| Crystal | Case | Method | Remark | Result |
|---|---|---|---|---|
| a free-standing (001) film of 4 cation layers cut from non-polar orthorhombic (Pbcn) ZrO2 | indexed on a 5.0 × 5.6 × 5.2 Å cell, bare | r2SCAN+rVV10 | this method missed its lab check; the Pbcn crystal isn't quite a minimum; the film left that phase as it relaxed, and what it became depends on the search | percent change in the distance between cation planes 1 and 2 with respect to the bulk (counting inward from each surface and averaging the two) 6.5 %; percent change in the distance between cation planes 2 and 3 with respect to the bulk (counting inward from each surface and averaging the two) 5.4 % |
| freestanding HfO₂ membrane with (111) faces and 5 cation layers, derived from the polar oIII polymorph (Pca2_1) | biaxially strained by -3%, bare surfaces, polar axis [001], surface polarity assigned as cut | r2SCAN+rVV10 | this method missed its lab check; the film left that phase as it relaxed, and what it became depends on the search | expansion (+) or contraction (−) of the 1–2 cation layer spacing relative to bulk (numbering starts at the face the polarization points toward) -1.3 %; expansion (+) or contraction (−) of the 2–3 cation layer spacing relative to bulk (numbering starts at the face the polarization points toward) 0.9 %; expansion (+) or contraction (−) of the 3–4 cation layer spacing relative to bulk (numbering starts at the face the polarization points toward) 0.9 %; expansion (+) or contraction (−) of the 4–5 cation layer spacing relative to bulk (numbering starts at the face the polarization points toward) -1.3 % |
| a free-standing (01-12) film of 7 cation layers cut from α (corundum, R-3c) Al2O3 | indexed on a 4.8 × 4.8 × 13.0 Å cell, bare | r2SCAN+rVV10 | this method missed its lab check | deviation of the cation interplanar spacing d_1,2 from its bulk value (planes indexed from the higher-vacuum-level surface) -8.9 %; deviation of the cation interplanar spacing d_2,3 from its bulk value (planes indexed from the higher-vacuum-level surface) 2.7 %; deviation of the cation interplanar spacing d_3,4 from its bulk value (planes indexed from the higher-vacuum-level surface) -0.5 %; deviation of the cation interplanar spacing d_4,5 from its bulk value (planes indexed from the higher-vacuum-level surface) -0.7 %; deviation of the cation interplanar spacing d_5,6 from its bulk value (planes indexed from the higher-vacuum-level surface) 2.8 %; deviation of the cation interplanar spacing d_6,7 from its bulk value (planes indexed from the higher-vacuum-level surface) -9.8 % |
| suspended 6-cation-layer-thick TiO₂ membrane cut parallel to the (001) plane of anatase (I41/amd) | clean slab | r2SCAN+rVV10 | this method missed its lab check | percent change in the distance between cation planes 1 and 2 with respect to the bulk (counting inward from each surface and averaging the two) -2.8 %; percent change in the distance between cation planes 2 and 3 with respect to the bulk (counting inward from each surface and averaging the two) 0.3 %; percent change in the distance between cation planes 3 and 4 with respect to the bulk (counting inward from each surface and averaging the two) -0.2 % |
| freestanding (110)-oriented tetragonal Hf₀.₅Zr₀.₅O₂ (P42/nmc) thin film with a thickness of 6 cation layers | 3.6 x 3.6 x 5.2 Å reference cell for hkl, interleaved Hf and Zr planes, top and bottom surfaces each with 4 H₂O adsorbed per 26 Å² cell | r2SCAN+rVV10 | not checked against measurements | percent change in the distance between cation planes 1 and 2 with respect to the bulk (counting inward from each surface and averaging the two) 0.1 %; percent change in the distance between cation planes 2 and 3 with respect to the bulk (counting inward from each surface and averaging the two) -0.3 %; percent change in the distance between cation planes 3 and 4 with respect to the bulk (counting inward from each surface and averaging the two) 0.1 % |
| a free-standing (0001) film of 6 cation layers cut from wurtzite (P63mc) AlN | 2×2 cell, with 3 × (OH⁻ added on the positive face and H⁺ added on the negative face) per 33 Å² cell | r2SCAN+rVV10 | not checked against measurements | expansion (+) or contraction (−) of the 1–2 cation layer spacing relative to bulk (numbering starts at the face the polarization points toward) 8.6 %; expansion (+) or contraction (−) of the 2–3 cation layer spacing relative to bulk (numbering starts at the face the polarization points toward) 0.2 %; expansion (+) or contraction (−) of the 3–4 cation layer spacing relative to bulk (numbering starts at the face the polarization points toward) 0.4 %; expansion (+) or contraction (−) of the 4–5 cation layer spacing relative to bulk (numbering starts at the face the polarization points toward) 0.4 %; expansion (+) or contraction (−) of the 5–6 cation layer spacing relative to bulk (numbering starts at the face the polarization points toward) 0.6 % |
| free-standing β-Ga₂O₃ (010) slab (C2/m phase) with 10 cation layers | 4 adsorbed H₂O per face per 69 Å² surface unit cell, indices based on a 12.2 × 3.0 × 5.8 Å unit cell | r2SCAN+rVV10 | not checked against measurements | percent change in the distance between cation planes 1 and 2 with respect to the bulk (counting inward from each surface and averaging the two) -1.5 %; percent change in the distance between cation planes 2 and 3 with respect to the bulk (counting inward from each surface and averaging the two) 0.3 %; percent change in the distance between cation planes 3 and 4 with respect to the bulk (counting inward from each surface and averaging the two) 0.4 %; percent change in the distance between cation planes 4 and 5 with respect to the bulk (counting inward from each surface and averaging the two) -0.4 %; percent change in the distance between cation planes 5 and 6 with respect to the bulk (counting inward from each surface and averaging the two) 0.4 % |
| free-standing (0001) film of 6 cation layers cut from layered hexagonal (P63/mmc) ZnO | indices in the a, b, c = 3.4, 3.4, 4.4 Å setting, adsorbate-free | r2SCAN+rVV10 | this method missed its lab check | percent change in the distance between cation planes 1 and 2 with respect to the bulk (counting inward from each surface and averaging the two) -2.2 %; percent change in the distance between cation planes 2 and 3 with respect to the bulk (counting inward from each surface and averaging the two) 0.4 %; percent change in the distance between cation planes 3 and 4 with respect to the bulk (counting inward from each surface and averaging the two) -0.2 % |
| free-standing (01-11) film of 6 cation layers cut from hexagonal (P-3m1) La2O3 | Miller indices referred to a 3.9 × 3.9 × 6.1 Å cell, 2×1 surface cell, 5 HF adsorbed per 55 Å² cell on each surface | r2SCAN+rVV10 | not checked against measurements | percent change in the distance between cation planes 1 and 2 with respect to the bulk (counting inward from each surface and averaging the two) 8.0 %; percent change in the distance between cation planes 2 and 3 with respect to the bulk (counting inward from each surface and averaging the two) 4.0 %; percent change in the distance between cation planes 3 and 4 with respect to the bulk (counting inward from each surface and averaging the two) -0.4 % |
| unsupported w-GaN(101̄0) film (P6_3mc, 6 cation layers) | 2×1 slab model with a 33 Å² cross section, 2 H₂O added to each of its two faces | r2SCAN+rVV10 | not checked against measurements | percent change in the distance between cation planes 1 and 2 with respect to the bulk (counting inward from each surface and averaging the two) 0.2 %; percent change in the distance between cation planes 2 and 3 with respect to the bulk (counting inward from each surface and averaging the two) -0.1 %; percent change in the distance between cation planes 3 and 4 with respect to the bulk (counting inward from each surface and averaging the two) -0.1 % |
| 4-cation-layer rutile (P42/mnm) SnO₂(110) slab in vacuum | clean slab | r2SCAN+rVV10 | this method missed its lab check | percent change in the distance between cation planes 1 and 2 with respect to the bulk (counting inward from each surface and averaging the two) 1.3 %; percent change in the distance between cation planes 2 and 3 with respect to the bulk (counting inward from each surface and averaging the two) -0.1 % |